{"formula": "Ca3TaN3", "sg": "#63", "xc": "r²SCAN", "me* [m₀]": 0.41}
{"formula": "Ba2CuNiGe6", "sg": "#38", "case": "under 4 GPa", "xc": "HSE", "V/N [Å³/atom]": 19.7}
{"formula": "AgCuZnSiTeSe3", "sg": "#1", "xc": "GGA-PBEsol", "V/N [Å³/atom]": 23.4}
{"formula": "CaTi2Ga4", "sg": "#139", "xc": "GGA-PBEsol", "formation energy per atom [eV atom⁻¹]": -0.49}
{"formula": "ordered AlTeBr0.25Cl0.25I0.5", "sg": "#1", "xc": "rVV10", "lowest zone-center optical phonon frequency (negative if imaginary) [cm^-1]": 23.08}
{"formula": "V2MoO8", "sg": "#35", "case": "+2% strain along the [100] axis, no transverse cell relaxation", "xc": "DD-r2SCANH", "computed band gap [eV]": 2.58}
{"formula": "Na2HgSiSe4", "sg": "#121", "xc": "GGA-PBEsol", "remark": "without LO-TO splitting", "ω_max(Γ) [cm^-1]": 389}
{"formula": "Ti2NbIr", "sg": "#131", "xc": "WC", "D(E) averaged from about 0.2 eV below to about 0.2 eV above EF [states/eV per atom]": 1.102}